First-principles data

## low-density amorphous structure of InGaZnO4 at 4.75 grams per cubic centimetre, O atom (neighbours In at 2.06 Å (which has 4 O), In at 2.16 Å (5 O), Zn at 2.16 Å (4 O), In at 2.34 Å (6 O); 2.42 Å from the defect) at an O vacancy (charge +2; the missing O was bonded to 2 In and 2 Zn; nearest metals Zn at 1.9 Å, Zn at 2.3 Å, In at 2.3 Å, In at 3.0 Å and Zn at 3.3 Å)
HSE06 ΔSCF on r²SCAN geometries results
remark: not checked against measurements; a learned potential made the glass; the structure isn't a minimum in HSE06; includes a lasting rearrangement of the glass; without the cell's charged background, about 0.2 eV higher per unit of positive charge
ΔE_B(O 1s) with respect to the pristine-film O average: -0.02 eV

## alpha-quartz silicon(IV) oxide, defect pair of aluminum at the silicon position and a vacant oxygen site, charge +1, atom: O with 1 Si at 1.61 Å and 1 Al at 1.68 Å, 1.7 Å from the defect
HSE06 ΔSCF on r²SCAN geometries results
remark: such values missed their lab check; an unsure alignment
O 1s core-level binding energy shift from the defect-free crystal: -0.01 eV